| Formula | Case | Functional | Remark | Initial-state O 1s core-level shift (CLS) from the mean O binding energy in the defect-free film [eV] | Initial-state oxygen 1s core-electron binding energy minus that of the same atom without the defect [eV] |
|---|---|---|---|---|---|
| amorphous InGaZnO4 (cooled at 3 K/ps) | O atom (bonded to 1 In, 1 Ga and 2 Zn; 3.12 Å from the defect) at interstitial H (charge -1; as H on metal; nearest metals Zn at 1.6 Å, Zn at 1.8 Å, Ga at 2.8 Å, Ga at 3.0 Å and In at 3.1 Å) | r2SCAN | not checked against measurements; a learned potential made the glass; usually not the lowest form at this charge; without the cell's charged background, about 0.2 eV higher per unit of positive charge; with the core hole its sign may differ | 0.53 | 0.23 |